{"formula": "OH-terminated amorphous SiO₂ (4.1 OH nm⁻²)", "case": "reaction O-H* + MoCl5 → O-MoCl4* + HCl at a full inhibitor layer of methanesulfonic acid (bound by MeSO3H + OH* → CH3SO3* + H2O; 3.4 per nm²), less one molecule per cell,, at a gas pressure of 10 Pa, in a 1.45 nm² simulation cell", "xc": "transition-state theory on rev-vdW-DF2//r²SCAN+rVV10", "remark": "not checked against measurements; an unconfirmed saddle; one patch of a glass that a learned potential made; the slab has a lower form; with estimated vibrations", "common logarithm of the forward reaction rate coefficient (per second, from the adsorbed state) at 400 °C": 0.0}